In8Ga7Al16RuO48 in C2
functional: r²SCAN
shear modulus: 61 GPa
Young's modulus: 157 GPa

K2AuGa in R3m
functional: r2SCAN+rVV10
net magnetic moment: 0.0 μB/atom

tristrontium aluminate in I-4
functional: HSE06
computed band gap: 5.3 eV
measured: Sr3Al2O6 (Pa-3): band gap 6.3 eV

AgZn<sub>3</sub>GaS<sub>5</sub> in P1, Co-on-Ga substitution (Co<sub>Ga</sub>)
functional: r2SCAN, against HSE06's band edges
defect's acceptor level, above the valence-band top: 0.83 eV
defect's deepest level, from the nearer band edge: 0.83 eV